Relaxed structures from a DFT study of Mg on Ga's site at the Sb core of the 30° Shockley partial in GaSb (F-43m)

They can include metastable forms and reference structures, such as a clean host or a free molecule. Learned potentials proposed many of the starting structures, and made any amorphous part.

The defect in the dipole's cell (Ga287MgSb288, charge -1), relaxed in r2SCAN:
576
Lattice="23.1983 -21.2788 1.0439 21.9976 21.2788 -0.9209 0 0 17.3492" pbc="T T T"
Sb 13.515 10.182 -0.397
Ga 16.041 11.055 -0.255
Ga 31.074 11.066 -0.304
Sb 18.596 6.626 -0.208
Sb 26.126 6.622 -0.165
Ga 21.105 7.503 -0.168
Ga 28.621 7.503 -0.22
Sb 21.082 10.161 -0.179
Sb 28.591 10.153 -0.221
Ga 23.588 11.042 -0.169
Sb 16.07 13.719 -0.222
Ga 26.089 14.584 -0.154
Ga 26.196 3.97 -0.109
Sb 23.59 13.699 -0.127
Ga 18.593 14.596 -0.143
Sb 26.117 17.239 -0.07
Sb 18.658 17.254 -0.052
Ga 23.826 0.429 0.045
Ga 21.181 18.153 -0.02
Ga 16.425 0.41 0.076
Sb 14.012 -0.555 0.171
Ga 14.064 -3.171 0.347
Ga 29.065 -3.093 0.259
Sb 34.228 -3.873 0.43
Ga 11.61 -6.822 0.517
Ga 34.211 -6.559 0.529
Sb 11.635 -4.215 0.535
Sb 9.078 -7.584 0.652
Ga 6.605 -3.133 0.788
Ga 36.774 -3.034 0.929
Sb 6.599 -0.458 0.987
Ga 4.179 0.483 1.078
Sb 44.595 -0.459 1.189
Ga 42.121 0.445 1.25
Sb 4.562 3.122 1.31
Sb 36.936 -0.389 1.409
Ga 7.125 3.984 1.367
Sb 7.179 6.648 1.475
Ga 37.317 4.057 1.625
Sb 37.355 6.695 1.662
Ga 9.714 7.511 1.681
Ga 12.256 11.1 1.744
Sb 12.35 3.015 1.785
Sb 34.831 3.223 1.827
Sb 14.803 6.622 1.845
Ga 32.36 7.564 1.803
Sb 32.342 10.201 1.834
Ga 14.851 3.956 1.918
Sb 29.886 6.635 1.939
Ga 17.32 7.508 1.944
Sb 17.307 10.17 1.927
Sb 19.932 3.086 2.049
Ga 29.945 3.98 2.004
Sb 22.37 6.621 2.01
Ga 24.87 7.501 2.004
Sb 24.84 10.154 1.996
Ga 19.822 11.048 1.987
Ga 27.338 11.034 1.956
Sb 19.838 13.707 2.029
Sb 27.33 13.683 1.994
Sb 10.348 -0.692 2.083
Sb 32.521 -0.433 2.129
Sb 27.461 3.089 2.062
Ga 22.433 3.967 2.068
Ga 22.348 14.593 2.052
Sb 22.398 17.25 2.144
Ga 24.904 18.149 2.125
Sb 25.133 -0.454 2.203
Ga 20.106 0.437 2.242
Ga 27.623 0.436 2.162
Sb 17.629 -0.454 2.287
Ga 12.747 0.398 2.254
Sb 20.263 -18.169 2.385
Ga 22.766 -17.268 2.351
Sb 22.835 -14.613 2.43
Ga 25.347 -13.727 2.439
Ga 22.832 -6.642 2.436
Sb 22.772 -3.988 2.365
Ga 17.759 -3.107 2.398
Ga 25.273 -3.106 2.369
Ga 17.85 -13.71 2.496
Sb 17.855 -11.062 2.522
Sb 25.371 -11.068 2.47
Ga 20.353 -10.178 2.473
Ga 27.886 -10.187 2.514
Sb 20.331 -7.526 2.454
Sb 27.879 -7.527 2.487
Sb 15.292 -4.046 2.507
Sb 30.353 -3.975 2.472
Ga 32.862 -3.05 2.526
Ga 15.326 -6.687 2.553
Ga 30.393 -6.635 2.569
Ga 10.34 -3.283 2.648
Sb 32.938 -11.088 2.678
Ga 12.851 -10.223 2.67
Sb 12.838 -7.586 2.705
Sb 35.477 -7.498 2.734
Ga 34.81 0.709 2.661
Ga 7.824 -6.718 2.839
Sb 7.839 -4.079 2.902
Ga 38.01 -6.652 2.98
Ga 8.091 0.44 3.027
Sb 38.065 -3.991 3.071
Ga 40.614 -3.126 3.171
Sb 3.024 -0.461 3.247
Ga 0.558 0.455 3.303
Sb 40.889 -0.472 3.405
Ga 38.423 0.395 3.506
Sb 8.426 3.063 3.527
Sb 38.538 3.086 3.736
Ga 11.004 3.869 3.883
Sb 10.992 6.567 3.873
Ga 36.112 7.558 3.852
Sb 13.515 10.176 3.94
Ga 33.625 4.172 3.988
Sb 33.59 6.779 3.984
Ga 13.512 7.494 3.987
Ga 31.094 11.054 4.029
Sb 16.144 3.081 4.138
Sb 18.593 6.624 4.13
Ga 28.633 7.517 4.113
Sb 28.598 10.167 4.114
Ga 16.037 11.058 4.084
Sb 16.058 13.725 4.12
Sb 23.71 3.086 4.247
Sb 31.208 3.094 4.157
Ga 18.658 3.965 4.2
Ga 26.2 3.97 4.225
Sb 26.139 6.624 4.169
Ga 21.104 7.504 4.17
Sb 21.084 10.162 4.157
Ga 23.591 11.046 4.168
Sb 23.603 13.704 4.207
Ga 18.582 14.595 4.202
Ga 26.107 14.592 4.18
Ga 31.278 0.413 4.307
Sb 18.637 17.253 4.301
Sb 26.156 17.251 4.261
Ga 21.156 18.15 4.327
Sb 21.408 -0.453 4.392
Sb 28.808 -0.452 4.386
Ga 16.296 0.434 4.417
Ga 23.888 0.435 4.368
Sb 23.994 -18.161 4.515
Ga 26.518 -17.261 4.529
Ga 21.516 -3.106 4.527
Sb 13.794 -0.486 4.541
Ga 19.022 -17.274 4.573
Sb 19.085 -14.618 4.645
Sb 26.594 -14.604 4.614
Ga 21.585 -13.727 4.607
Sb 21.602 -11.07 4.638
Ga 24.107 -10.185 4.634
Sb 24.091 -7.529 4.614
Ga 19.083 -6.649 4.628
Ga 26.6 -6.65 4.64
Sb 19.027 -3.997 4.561
Sb 26.545 -3.995 4.56
Ga 29.049 -3.096 4.602
Ga 29.12 -13.726 4.676
Sb 29.157 -11.06 4.698
Ga 16.612 -10.195 4.709
Sb 16.594 -7.552 4.702
Ga 14.017 -3.134 4.651
Sb 14.122 -11.089 4.804
Ga 31.681 -10.171 4.818
Sb 31.696 -7.495 4.764
Sb 34.246 -3.876 4.764
Ga 11.555 -6.661 4.864
Ga 34.218 -6.562 4.863
Sb 11.531 -3.997 4.887
Sb 9.075 -7.578 4.989
Ga 6.669 -3.147 5.118
Ga 36.816 -3.078 5.245
Sb 6.899 -0.479 5.24
Ga 34.899 0.703 5.174
Ga 4.405 0.452 5.355
Sb 44.499 -0.461 5.57
Ga 42.025 0.448 5.644
Sb 4.593 3.111 5.634
Sb 37.182 -0.46 5.692
Ga 7.14 3.978 5.692
Sb 7.191 6.645 5.799
Ga 37.344 4.061 5.922
Sb 37.365 6.697 5.998
Ga 9.726 7.496 6.005
Sb 34.874 3.2 6.077
Ga 12.255 11.099 6.08
Sb 12.317 3.021 6.16
Sb 14.795 6.614 6.19
Ga 32.354 7.576 6.187
Sb 32.342 10.211 6.194
Ga 14.845 3.943 6.273
Ga 29.937 3.987 6.303
Sb 22.375 6.623 6.344
Sb 29.88 6.641 6.278
Ga 17.316 7.502 6.284
Ga 24.876 7.502 6.336
Sb 17.306 10.165 6.261
Sb 24.842 10.156 6.332
Ga 19.824 11.044 6.323
Ga 27.34 11.033 6.295
Sb 27.329 13.683 6.338
Sb 32.746 -0.374 6.41
Sb 19.947 3.089 6.389
Sb 27.455 3.09 6.402
Ga 22.446 3.969 6.406
Sb 19.844 13.703 6.362
Ga 22.355 14.593 6.384
Ga 24.92 18.156 6.448
Sb 17.655 -0.458 6.546
Ga 20.131 0.44 6.528
Ga 27.58 0.437 6.546
Sb 22.412 17.251 6.469
Sb 25.107 -0.458 6.57
Sb 20.245 -18.166 6.73
Ga 22.753 -17.266 6.696
Sb 22.774 -3.992 6.71
Ga 17.762 -3.111 6.717
Ga 25.272 -3.109 6.71
Ga 12.571 0.415 6.741
Sb 22.827 -14.61 6.771
Ga 17.86 -13.714 6.831
Ga 25.337 -13.717 6.78
Sb 25.37 -11.059 6.808
Ga 20.357 -10.18 6.814
Sb 20.334 -7.528 6.8
Sb 27.887 -7.514 6.824
Ga 22.833 -6.645 6.779
Sb 15.283 -4.02 6.806
Sb 30.375 -3.949 6.802
Ga 32.89 -3.01 6.847
Sb 17.862 -11.069 6.866
Ga 27.887 -10.176 6.853
Ga 15.328 -6.671 6.866
Ga 30.404 -6.613 6.899
Sb 32.942 -11.098 7.008
Ga 12.854 -10.226 6.973
Sb 12.845 -7.589 6.974
Sb 35.471 -7.498 7.074
Ga 7.824 -6.724 7.183
Ga 10.314 -3.261 7.16
Ga 38.001 -6.649 7.33
Sb 7.821 -4.085 7.275
Sb 38.043 -3.985 7.439
Ga 40.587 -3.116 7.522
Sb 3.104 -0.453 7.5
Ga 7.941 0.477 7.518
Ga 0.629 0.455 7.575
Sb 10.297 -0.666 7.757
Sb 40.761 -0.452 7.805
Ga 38.277 0.485 7.946
Sb 8.396 3.093 7.885
Sb 38.509 3.143 8.089
Sb 10.983 6.584 8.217
Ga 36.11 7.567 8.188
Ga 10.988 3.893 8.255
Ga 33.64 4.01 8.299
Sb 33.626 6.667 8.309
Ga 13.508 7.501 8.329
Sb 13.516 10.182 8.276
Ga 16.042 11.053 8.419
Ga 31.078 11.07 8.37
Sb 16.17 3.085 8.48
Sb 31.174 3.123 8.483
Ga 18.671 3.98 8.537
Sb 18.604 6.635 8.468
Sb 26.13 6.625 8.509
Ga 21.114 7.51 8.506
Ga 28.624 7.506 8.455
Sb 21.087 10.166 8.496
Sb 28.594 10.158 8.453
Ga 23.593 11.047 8.505
Sb 16.07 13.719 8.452
Sb 23.596 13.704 8.547
Ga 18.593 14.595 8.531
Ga 26.097 14.59 8.52
Ga 31.405 0.48 8.554
Sb 23.709 3.084 8.589
Ga 26.2 3.973 8.565
Sb 26.126 17.246 8.602
Sb 18.658 17.254 8.623
Sb 21.357 -0.453 8.732
Sb 28.914 -0.443 8.687
Ga 16.472 0.446 8.717
Ga 23.84 0.432 8.716
Ga 21.181 18.153 8.655
Sb 24.009 -18.161 8.842
Sb 14.028 -0.483 8.783
Ga 19.018 -17.27 8.921
Ga 26.531 -17.264 8.853
Sb 26.6 -14.606 8.94
Sb 19.011 -3.993 8.898
Sb 26.557 -3.985 8.898
Ga 21.502 -3.105 8.862
Ga 29.066 -3.092 8.935
Sb 19.081 -14.614 8.99
Ga 21.582 -13.725 8.95
Ga 29.127 -13.733 9.005
Sb 21.606 -11.068 8.979
Sb 29.158 -11.064 9.03
Ga 16.599 -10.194 9.04
Ga 24.111 -10.181 8.976
Sb 16.576 -7.547 9.031
Sb 24.1 -7.525 8.954
Ga 19.068 -6.646 8.965
Ga 26.609 -6.642 8.978
Ga 14.047 -3.145 8.982
Sb 14.098 -11.064 9.144
Ga 31.678 -10.166 9.142
Sb 31.69 -7.491 9.096
Sb 34.227 -3.872 9.104
Ga 11.617 -6.821 9.191
Ga 34.21 -6.557 9.201
Sb 11.634 -4.208 9.207
Sb 9.084 -7.578 9.328
Ga 6.617 -3.128 9.465
Ga 36.773 -3.034 9.603
Sb 6.664 -0.45 9.637
Ga 4.224 0.479 9.737
Sb 44.594 -0.46 9.866
Ga 42.12 0.445 9.927
Sb 4.568 3.124 9.981
Sb 36.933 -0.389 10.084
Ga 7.126 3.99 10.051
Sb 7.18 6.656 10.145
Ga 37.316 4.057 10.301
Sb 37.355 6.695 10.339
Ga 9.71 7.534 10.333
Ga 12.257 11.107 10.415
Sb 12.359 3.044 10.485
Sb 34.831 3.222 10.503
Sb 14.811 6.636 10.523
Ga 32.361 7.568 10.477
Sb 32.343 10.206 10.509
Ga 14.866 3.973 10.609
Sb 29.887 6.638 10.614
Ga 17.328 7.517 10.622
Sb 17.312 10.177 10.602
Ga 27.343 11.041 10.631
Sb 10.397 -0.664 10.684
Sb 19.942 3.092 10.732
Sb 27.462 3.09 10.738
Ga 22.441 3.972 10.745
Ga 29.946 3.982 10.68
Sb 22.375 6.626 10.685
Ga 24.875 7.506 10.679
Sb 24.844 10.16 10.67
Ga 19.827 11.053 10.662
Sb 19.842 13.712 10.703
Sb 27.337 13.692 10.668
Ga 22.352 14.597 10.726
Sb 32.52 -0.433 10.805
Ga 27.622 0.437 10.84
Sb 22.404 17.253 10.816
Ga 24.911 18.152 10.799
Sb 17.645 -0.451 10.935
Sb 25.133 -0.453 10.882
Ga 12.788 0.429 10.906
Ga 20.118 0.442 10.897
Ga 22.766 -17.267 11.027
Sb 22.773 -3.987 11.042
Ga 25.273 -3.105 11.045
Sb 20.263 -18.169 11.061
Sb 22.835 -14.612 11.106
Ga 25.347 -13.726 11.116
Sb 25.371 -11.068 11.146
Ga 20.354 -10.177 11.149
Sb 20.332 -7.525 11.132
Ga 22.832 -6.641 11.112
Sb 30.353 -3.975 11.147
Ga 17.759 -3.105 11.064
Ga 17.851 -13.71 11.173
Sb 17.856 -11.062 11.2
Ga 27.887 -10.186 11.19
Sb 27.879 -7.527 11.163
Ga 15.324 -6.673 11.206
Ga 30.393 -6.635 11.243
Sb 15.285 -4.027 11.151
Ga 32.862 -3.05 11.201
Sb 32.936 -11.072 11.337
Ga 12.85 -10.21 11.347
Ga 10.352 -3.249 11.321
Ga 34.809 0.709 11.337
Sb 12.836 -7.569 11.387
Sb 35.478 -7.493 11.406
Ga 7.832 -6.707 11.515
Sb 7.853 -4.065 11.578
Ga 38.011 -6.65 11.653
Sb 38.065 -3.989 11.745
Ga 8.139 0.46 11.692
Ga 40.614 -3.126 11.845
Sb 3.052 -0.458 11.907
Ga 0.58 0.454 11.968
Sb 40.887 -0.472 12.08
Ga 38.422 0.395 12.181
Sb 8.443 3.087 12.201
Sb 38.538 3.086 12.411
Sb 10.985 6.635 12.522
Ga 36.112 7.563 12.526
Ga 11.002 3.967 12.551
Sb 13.52 10.194 12.612
Ga 33.625 4.174 12.663
Sb 33.59 6.781 12.659
Ga 13.518 7.516 12.662
Ga 31.097 11.063 12.703
Sb 16.147 3.087 12.822
Sb 31.208 3.094 12.832
Sb 18.598 6.631 12.808
Sb 26.14 6.626 12.844
Ga 21.107 7.509 12.845
Ga 28.634 7.521 12.788
Sb 21.087 10.166 12.832
Sb 28.601 10.172 12.789
Ga 16.042 11.069 12.758
Ga 23.594 11.05 12.842
Sb 16.062 13.734 12.794
Sb 23.71 3.087 12.925
Ga 18.654 3.973 12.878
Ga 26.2 3.971 12.901
Sb 23.605 13.708 12.881
Ga 18.586 14.6 12.876
Ga 26.11 14.597 12.855
Sb 26.161 17.256 12.935
Ga 23.876 0.435 13.043
Ga 31.276 0.413 12.984
Sb 18.641 17.257 12.974
Ga 21.161 18.152 12.999
Sb 13.851 -0.468 13.15
Sb 28.807 -0.452 13.063
Sb 21.392 -0.45 13.067
Ga 16.317 0.431 13.055
Sb 24 -18.161 13.188
Ga 19.022 -17.273 13.249
Ga 26.523 -17.263 13.203
Sb 19.018 -3.991 13.236
Sb 26.544 -3.994 13.237
Ga 21.507 -3.102 13.199
Sb 19.086 -14.616 13.322
Sb 26.599 -14.606 13.287
Ga 21.585 -13.725 13.284
Sb 21.602 -11.068 13.314
Ga 24.108 -10.183 13.31
Sb 24.09 -7.528 13.291
Ga 19.077 -6.642 13.3
Ga 26.6 -6.649 13.316
Ga 14.032 -3.097 13.295
Ga 29.049 -3.097 13.279
Ga 29.125 -13.727 13.352
Sb 29.159 -11.06 13.372
Ga 16.608 -10.181 13.379
Sb 16.585 -7.535 13.369
Sb 31.698 -7.495 13.437
Sb 34.247 -3.876 13.439
Sb 14.121 -11.083 13.478
Ga 31.683 -10.172 13.49
Ga 11.551 -6.614 13.542
Ga 34.22 -6.561 13.537
Sb 11.532 -3.941 13.581
Sb 9.081 -7.567 13.665
Ga 6.675 -3.14 13.794
Ga 34.899 0.703 13.849
Ga 36.817 -3.078 13.919
Sb 6.925 -0.475 13.91
Ga 4.426 0.451 14.023
Sb 44.51 -0.459 14.235
Ga 42.033 0.448 14.313
Sb 4.598 3.11 14.307
Sb 37.181 -0.46 14.366
Ga 7.145 3.973 14.375
Sb 7.196 6.641 14.474
Ga 37.344 4.062 14.596
Sb 37.365 6.699 14.671
Ga 9.727 7.507 14.683
Sb 12.277 3.113 14.751
Sb 34.874 3.201 14.751
Ga 12.256 11.103 14.756
Ga 14.8 3.973 14.929
Sb 14.807 6.637 14.862
Ga 32.353 7.579 14.862
Sb 17.312 10.178 14.936
Sb 32.341 10.214 14.868
Ga 29.936 3.987 14.978
Sb 22.371 6.621 15.02
Sb 29.88 6.641 14.952
Ga 17.322 7.519 14.959
Ga 24.872 7.499 15.011
Sb 24.837 10.152 15.007
Ga 27.335 11.028 14.97
Ga 19.828 11.051 14.998
Sb 19.847 13.709 15.036
Sb 27.321 13.676 15.013
Sb 32.747 -0.375 15.084
Sb 19.938 3.087 15.065
Sb 27.454 3.09 15.078
Ga 22.437 3.967 15.082
Ga 22.357 14.597 15.058
Sb 22.414 17.254 15.143
Ga 24.922 18.158 15.123
Sb 17.628 -0.452 15.23
Sb 25.097 -0.457 15.247
Ga 20.107 0.435 15.208
Ga 27.573 0.436 15.222
Sb 20.248 -18.166 15.403
Ga 22.756 -17.266 15.369
Sb 22.83 -14.61 15.445
Sb 22.766 -3.989 15.384
Ga 17.748 -3.103 15.391
Ga 25.266 -3.108 15.385
Mg 12.522 0.439 15.403
Ga 17.857 -13.706 15.504
Ga 25.341 -13.718 15.454
Sb 17.858 -11.059 15.538
Sb 25.372 -11.06 15.482
Ga 20.354 -10.175 15.489
Ga 27.89 -10.178 15.529
Sb 20.327 -7.523 15.474
Sb 27.889 -7.516 15.499
Ga 15.322 -6.654 15.537
Ga 22.828 -6.642 15.454
Sb 15.268 -4.006 15.476
Sb 30.376 -3.953 15.478
Ga 32.891 -3.011 15.523
Ga 12.85 -10.215 15.644
Sb 12.839 -7.576 15.645
Ga 30.407 -6.618 15.577
Sb 32.942 -11.091 15.685
Sb 35.472 -7.496 15.75
Ga 7.813 -6.732 15.857
Ga 10.283 -3.226 15.874
Ga 38.002 -6.647 16.005
Sb 7.811 -4.099 15.951
Sb 38.045 -3.983 16.113
Ga 40.589 -3.115 16.196
Sb 3.107 -0.451 16.168
Ga 7.899 0.44 16.236
Ga 0.632 0.454 16.244
Sb 40.766 -0.452 16.475
Sb 10.227 -0.666 16.558
Ga 38.28 0.485 16.619
Sb 8.387 3.067 16.562
Sb 38.51 3.143 16.762
Ga 10.981 3.907 16.881
Sb 10.975 6.593 16.903
Ga 36.11 7.568 16.859
Ga 33.64 4.011 16.973
Sb 33.625 6.667 16.983
Ga 13.504 7.501 17
Sb 16.137 3.06 17.135
Ga 31.405 0.48 17.227
Sb 31.174 3.123 17.157
Ga 18.638 3.965 17.205
Sb 23.704 3.082 17.264
Sb 21.339 -0.452 17.414
Sb 28.913 -0.444 17.359
Sb 24.011 -18.162 17.516
Ga 26.533 -17.266 17.526
Ga 21.493 -3.103 17.538
Ga 19.019 -17.269 17.593
Sb 26.604 -14.608 17.614
Ga 21.583 -13.724 17.623
Ga 24.111 -10.181 17.649
Sb 24.098 -7.525 17.626
Ga 19.061 -6.642 17.641
Sb 19.001 -3.989 17.572
Sb 26.555 -3.985 17.571
Sb 19.081 -14.612 17.662
Ga 29.132 -13.737 17.68
Sb 21.605 -11.067 17.651
Sb 29.16 -11.068 17.707
Ga 16.595 -10.185 17.715
Sb 16.568 -7.536 17.706
Ga 26.608 -6.642 17.651
Sb 14.096 -11.063 17.813
Ga 31.682 -10.175 17.827
Sb 31.692 -7.497 17.776
